First-principles data

When the reaction Si2H5* → SiH2* + SiH3* (decomposition of an adsorbed fragment; the group's SiH3 moves to a surface Ge atom that is three or more bonds from its site, and its Si atom bonds to a surface Ge atom that is two bonds from its site) at the two atoms of one dimer (Ge-Si2H5 and Ge-H) on otherwise clean germanium (001)-(2×1) surface (in-plane supercell area 2.56 nm²) is calculated with transition-state theory on RPBE//r2SCAN+rVV10 (remark: r2SCAN+rVV10 missed its lab check on barriers; a higher saddle may lie on the way; a lower path may exist; a state with two lone dangling bonds may have a lower, spin-polarized form; other bonds change too; the reference surface relaxed to a lower form), the log₁₀ of the first-order rate constant for barrier crossing at 300 °C, in s⁻¹ is -7.0, the log₁₀ of the first-order rate constant for barrier crossing at 400 °C, in s⁻¹ is -4.1 and the log₁₀ of the first-order rate constant for barrier crossing at 500 °C, in s⁻¹ is -2.0.

When a Si atom (bonded to 1 O at 1.62 Å, 1 F at 1.66 Å and 2 Si at 2.31 to 2.35 Å; bonded to the added F; 1.1 Å into the Si from the interface) at a regular Si-Si bond with added F (charge +1; 0.9 Å into the Si from the interface) in a stack of (001)Si/Si4O5N2 structure is calculated with DFT-HSE06 (remark: one small model of the interface), the ground-state Si partial charge from intrinsic atomic orbitals is 1.07 e.

We ran HSE06 on r2SCAN geometries on an O atom (bonded to 4 In at 2.09 to 2.26 Å) in amorphous In2O3 (a-In2O3) (quenched sample no. 6, free of defects) (remark: such values missed their lab check; a learned potential made the glass) and found that its ¹⁷O quadrupole coupling constant (C_Q) is 2.27 MHz.

We ran ωB97M-V//r2SCAN+rVV10 on the ligand transfer O* + COF2 → O-COF* + F*, which hands F to a top Ga atom (originally bonded to 3 O) on bare (010) surface of β-Ga2O3 (1.37 nm² slab cell) (remark: not checked against measurements; the surface is metastable, as it has a lower form) and found that its adsorption energy before reaction (negative if bound) is -0.85 eV and its reaction energy from the separated reactants to the product is -3.65 eV.

When beryllium-doped GaP (F-43m) with a dopant concentration of 7.7×10²⁰ atoms/cm³ (3.12% of the gallium replaced) (neutral dopants arranged periodically, cell fixed to the undoped r2SCAN cell) is calculated with DFT-r2SCAN (remark: the same calculation in HSE06 missed its lab check), the spin-orbit correction to the optical mass of the rigid-band host at equal hole concentration is 5 %.

We ran DFT-r2SCAN on Rh on Si's site in 3C-SiC (space group F-43m) (net spin 0 μB at charge +1 and 1 μB at charge 0) (remark: from an extrapolated curve; such barriers missed their lab check, and real ones can be far lower) and found that its classical electron capture barrier at charge +1 from the configuration coordinate diagram is 0.01 eV.

We ran DFT-r2SCAN on a nearest-neighbor Mg(Si)–B(Si) pair in β-Si3N4 (space group P63/m, No. 176) (ground-state configuration in each charge state) (remark: its two charges lie on unlike sites or axes; not checked against measurements) and found that its (0/2−) CTL above the VBM is 0.38 eV, its pressure coefficient of ε(0/-2) − EV is -5 meV/GPa and its pressure derivative of the (0/-2) level depth below the conduction-band minimum is 19 meV/GPa.

When Se-doped In2O3 (Ia-3, 9.5×10²⁰ cm⁻³, 2.08% of O sites substituted) (neutral dopants on a regular lattice, r2SCAN cell of the dopant-free crystal, SOC off) is calculated with LAK on r2SCAN geometries (remark: not checked against measurements), the host-core-aligned shift of the valence band maximum (VBM) with doping is -0.023 eV, the spectral weight retained by the valence band edge is 91 %, the VBM weight on Se is 0.6 %, the change in CBM energy due to doping, with the host atom cores as reference is 0.094 eV, the band-unfolding weight of the CBM state is 97 % and the Se-projected weight of the conduction-band edge is 1.2 %.

We ran rev-vdW-DF2 on SiHCl2 adsorbed on Si-terminated IrSi(011) (b < a < c) precovered with 7.6 Si nm⁻² (slab cell with a surface area of 1.57 nm²) (remark: a pose with a barely broken bond is lower; an adsorbed state may be short-lived) and found that its Bader net charge Q_ads is -0.16 e, its adsorbate-induced work function change is 0.13 eV and its wavenumber of the stiffest harmonic adsorbate mode is 2172 cm-1.

When the recoil ejection of F from the surface of hydroxylated monoclinic HfO2(001), with 7.6 bridging OH per nm², then modified (OH replaced by F: 0.9 per nm²) (kick along the outward normal to the F atom, which has 2 F-Hf bonds to the surface and lies 0.60 Å below the highest atom, 1.06 nm² cell at 0 K) is calculated with r2SCAN+rVV10 on r2SCAN geometries (remark: not checked against measurements), the unrelaxed binding energy of F (cost of removal as a neutral atom, all atoms fixed) is 7.40 eV.

When the reaction Hf(cyclo[CCHCHCHCH])CpCl2* → HfCpCl2* + cyclo[CCHCHCHCH]* on Hf/N-terminated HfN(100) is calculated with harmonic transition-state theory on optB88-vdW//rev-vdW-DF2 (remark: the same calculation in rev-vdW-DF2 missed its lab check on barriers; the saddle is mainly another motion than the bond's breaking), the log10 of the forward rate constant in s⁻¹ at 200 °C is -0.4, the log10 of the forward rate constant in s⁻¹ at 300 °C is 1.9, the log10 of the forward rate constant in s⁻¹ at 400 °C is 3.5 and the log10 of the reverse reaction rate per site in s⁻¹ at unit coverages and 300 °C is 5.3.

When an O atom (bonded to 1 Si at 1.61 Å and 1 Hf at 2.00 Å with an angle of 130°; 4.9 Å from the defect's centre; 0.8 Å into the amorphous SiO2 from the interface) at an O vacancy with added 2 H (charge +2; 0.1 Å into the monoclinic HfO2 from the interface) in a stack of monoclinic-phase (001) HfO2 on top of a-SiO2 is calculated with r2SCAN ΔSCF on HSE06 geometries (remark: atoms' shifts narrowly missed their lab check; one small model of the interface; includes this model's interface dipole), the O 1s XPS chemical shift from the mean line inside the monoclinic HfO2 layer of the defect-free stack is 0.65 eV.

When Ga on Sn's site next to Ga on Sn's site in rutile SnO2 (space group P42/mnm) (charge -1, spin 1/2, about Cs symmetry, nucleus: Sn with 6 O at 2.05 to 2.09 Å, 3.76 Å from the atom with the most spin) is calculated with r2SCAN on HSE06 geometries (remark: the isotropic part lacks core polarization), the isotropic component of the tin-119 hyperfine tensor is 19.3 MHz and the anisotropic ¹¹⁹Sn hyperfine coupling constant b (A∥ = a + 2b) is -0.39 MHz.

When a capacitor stack at 0 V (film: wurtzite AlN (0001), both electrodes: Ru (0001)) (8 cation planes thick, hcp Ru strained to fit the film, abrupt single-domain model, with 1/3 N removed for each outermost cation at its top interface, at the bottom electrode) is calculated with PBEsol on r2SCAN+rVV10 geometries (remark: the same calculation in r2SCAN+rVV10 missed its lab check; a band edge may be pinned at the Fermi level; includes any change in the interface's bonding), the ΔΦB for electrons (P away from electrode − P toward electrode) is -0.25 eV.

When the reaction SiCl* → Cl* + Si* on Si-terminated NbSi2(10-12) precovered with 3.9 N per nm² (slab cell with a surface area of 1.53 nm²) is calculated with optB88-vdW//rev-vdW-DF2 (remark: the same calculation in rev-vdW-DF2 missed its lab check on clean surfaces' barriers; the surface itself rearranges; the layer rearranges into a lower form than its reference; the layer has a lower arrangement that the search missed; the search may have missed a lower arrangement of the layer), the ETS − E(separately adsorbed products) is 0.40 eV.

When the reaction Si-Si + HBr → Si-Br + H-Si of one molecule with one Si-Si bond in amorphous hydrogenated silicon carbide (a-SiC:H) containing 42 at.% hydrogen (Si40C44H60 model) (at one 2.39 Å bond picked for a low transition state, for a low product and as typical, with the attacked Si bonded to 2 C and 2 Si, and the leaving Si to 1 H, 2 C and 1 Si at angles of 98°, 116° and 116° to the bond) is calculated with rev-vdW-DF2 on r2SCAN+rVV10 geometries (remark: not checked against measurements; the glass is a bond-switching model), the encounter complex energy relative to the infinitely separated molecule and glass is 0.52 eV.